Computed values

m-ZrO₂, La-for-Zr substitution, charge 0, spin 1/2, about C1 symmetry, nucleus: Zr with 7 O at 2.03 to 2.47 Å, 2.05 Å from the atom with the most spin | HSE06 (remark: a lower, rearranged state exists; the isotropic part is numerically unsure by about 3 MHz; the isotropic part lacks core polarization) | ⁹¹Zr Fermi contact term A_iso 14.1 MHz